Calculated properties

Formula, Space group, Method, Bulk modulus B [GPa]
Ba2CaAg2, P4/mbm, r2SCAN, 23